Calculated properties

r2SCAN gives Ca$_{3}$Pd$_{2}$In$_{2}$ [Pbcm, #57] a ρλ figure of merit along the worst transport axis of 55.1 ×10⁻¹⁶ Ω m². r²SCAN+rVV10 predicts that BaInBi$_{4}$ [F$\bar{4}$3m, #216] has an imaginary part of the dielectric constant due to interband transitions at 3 eV of 12 and an imaginary part of the dielectric constant due to interband transitions at 5 eV of 4.4. r2SCAN gives MgAu4Al2 [P63/mmc] a N(E$_{F}$) with SOC of 0.20 per eV per atom. r2SCAN gives V$_{2}$MoRu [Fm$\bar{3}$m, #225] an average net Bader charge per V atom of 0.93 e, an average net Bader charge per Mo atom of -0.40 e and an average net Bader charge per Ru atom of -1.45 e. r²SCAN+rVV10 gives Nb$_{3}$VS$_{8}$ [R$\bar{3}$m, #166] a total magnetic moment per atom of 0.00 μB per atom. r2SCAN predicts that Sr$_{5}$Cu$_{2}$O$_{8}$ [I4/mmm, #139] has a magnitude of the O quadrupole coupling constant of 7.87 MHz and a highest zero-field quadrupole resonance frequency of the O nuclei of 2.33 MHz. HSE06 gives AgSnSiSe$_{4}$ [I$\bar{4}$, #82] a calculated energy band gap of 0.00 eV. r2SCAN predicts that PbBiSbO$_{6}$ [P$\bar{3}$1c, #163] has an energy spacing of the two uppermost valence bands of 0.90 eV. r2SCAN gives Y$_{4}$MgGa$_{3}$ [P4/mmm, #123] a colour parameter L* of 81, a CIE 1976 a* coordinate of 0.00, a b* (CIELAB color) of 2 and a CIELAB chroma C* of 2. r2SCAN gives Zr$_{2}$GaC [R$\bar{3}$m, #166] (remark: metallic, and in good metals electrons carry most of the heat) a Wiedemann–Franz electronic thermal conductivity at 300 K of 32 W m⁻¹ K⁻¹, a bulk-to-shear modulus ratio of 1.56, a speed of longitudinal sound waves of 6.18 km/s, a shear-wave speed c$_{s}$ of 3.63 km/s, an average sound velocity of 4.02 km/s, a Debye temperature T$_{D}$ of 467 K and a minimal lattice thermal conductivity (k$_{min}$) of 1.1 W m⁻¹ K⁻¹. r²SCAN+rVV10 gives C$_{35}$H$_{27}$N$_{3}$O$_{2}$ [C2, #5] a calculated energy band gap of 3.39 eV. r2SCAN gives La$_{8}$AuAl$_{2}$ [C2/m, #12] a n(Al 3p) per atom summed over filled states of 2.1 and an occupied Al 3p band centre relative to E$_{F}$ of -1.40 eV. r2SCAN predicts that Sr$_{2}$Ni$_{4}$GeSi [P$\bar{3}$m1, #164] has a volume per atom of 18.7 Å3/atom. r2SCAN gives Ta$_{5}$GeB$_{2}$ [I4/mcm, #140] a free-carrier plasma frequency of 3.55 eV, a square root of the mean-square Fermi velocity of 4.76 ×10⁵ m/s, a bulk resistivity × electron mean free path of 19.5 ×10⁻¹⁶ Ω m², a plasma frequency along the direction where it is lowest of 3.49 eV, a largest principal plasma frequency of 3.58 eV and a figure of merit ρλ along the optimal transport axis of 18.5 ×10⁻¹⁶ Ω m². r²SCAN+rVV10 predicts that C$_{13}$H$_{9}$BF$_{2}$N$_{2}$S [Cc, #9] has a band gap pressure coefficient of -74.1 meV/GPa, a calculated band gap volume deformation potential of 0.78 eV, a calculated slope of the minimum direct gap vs. ln(V/V$_{0}$) of 0.83 eV and a bulk modulus of 10.6 GPa. r2SCAN predicts that PbCrSeO$_{6}$ [C2, #5] has a calculated minimum vertical gap between the valence and conduction bands of 0.96 eV and a calculated band gap with SOC of 0.76 eV.